{"formula": "Fe3Ir", "sg": "Immm", "xc": "MACE-MPA-0 (machine-learned potential)", "ΔHf [eV/atom]": -0.02}
{"formula": "Ca2Al3GaTe8", "sg": "C2", "xc": "LAK", "remark": "doubtful: it includes the strain energy of another functional's geometry", "ΔHf [eV/atom]": -0.78}
{"formula": "AlMo3", "sg": "Immm", "xc": "RPA@r²SCAN", "ΔHf [eV/atom]": -0.09}
{"formula": "Cd2Ag2ScLaP4", "sg": "P3m1", "xc": "r²SCAN", "ΔHf [eV/atom]": -0.71}
{"formula": "BiNS2Cl6", "sg": "Immm", "xc": "PET-OMAD-S+D3(BJ) (machine-learned potential)", "ΔHf [eV/atom]": -0.39}
{"formula": "VMoS2Se2", "sg": "P-6m2", "xc": "SCAN", "remark": "doubtful: it includes the strain energy of another functional's geometry", "ΔHf [eV/atom]": -0.85}
{"formula": "B5AlN4P2", "sg": "R3", "xc": "RPA@r²SCAN", "ΔHf [eV/atom]": -0.62}
{"formula": "Ga5BP4Sb2", "sg": "P3m1", "xc": "r²SCAN", "ΔHf [eV/atom]": -0.12}
{"formula": "Cd6MgS7", "sg": "R3m", "xc": "optB88-vdW", "remark": "doubtful: it includes the strain energy of another functional's geometry", "ΔHf [eV/atom]": -0.92}
{"formula": "YAu4Ag2", "sg": "I4/mmm", "xc": "vdW-DF2", "remark": "doubtful: it includes the strain energy of another functional's geometry", "ΔHf [eV/atom]": -0.31}
{"formula": "ZnCo3Ti2", "sg": "R-3m", "xc": "HSE06", "remark": "doubtful: it includes the strain energy of another functional's geometry", "ΔHf [eV/atom]": 0.21}
{"formula": "SnPtCd", "sg": "F-43m", "xc": "SCAN+rVV10", "ΔHf [eV/atom]": -0.48}
{"formula": "Ag3Fe2NiIr", "sg": "Cm", "xc": "HSE06", "ΔHf [eV/atom]": 0.15}
{"formula": "Hf2CuScN4", "sg": "Cmcm", "xc": "GAM", "remark": "doubtful: it includes the strain energy of another functional's geometry", "ΔHf [eV/atom]": -0.60}
{"formula": "strontium thioaluminate", "sg": "I422", "xc": "RPA@r²SCAN", "ΔHf [eV/atom]": -1.82}
{"formula": "In2Au4Ca", "sg": "I4/mmm", "xc": "WC", "remark": "doubtful: it includes the strain energy of another functional's geometry", "ΔHf [eV/atom]": -0.42}
{"formula": "BiGd4SbS4", "sg": "P4/mmm", "xc": "PBEsol", "ΔHf [eV/atom]": -1.39}
{"formula": "MgAg2GeSe2Te2", "sg": "P1", "xc": "PBEsol", "ΔHf [eV/atom]": -0.23}
{"formula": "Al4GaN2As3", "sg": "I-4m2", "xc": "r²SCAN+D3(BJ)", "ΔHf [eV/atom]": -0.56}
{"formula": "Sc4GaC2Pb", "sg": "P-6m2", "xc": "PET-OMAD-S (machine-learned potential)", "ΔHf [eV/atom]": -0.60}
{"formula": "CuCoRhNb", "sg": "F-43m", "xc": "SCAN", "remark": "doubtful: it includes the strain energy of another functional's geometry", "ΔHf [eV/atom]": -0.18}
{"formula": "Mn4Nb2GeSi", "sg": "P4/mmm", "xc": "r²SCAN", "remark": "doubtful: it relaxed to a cell whose proportions differ from the given one's by over 8%", "ΔHf [eV/atom]": -0.14}
{"formula": "BaY2N2", "sg": "I4/mmm", "xc": "SevenNet-l3i5 (machine-learned potential)", "ΔHf [eV/atom]": -0.96}
{"formula": "Ir2PtPd", "sg": "P4/mmm", "xc": "HSE06", "ΔHf [eV/atom]": 0.18}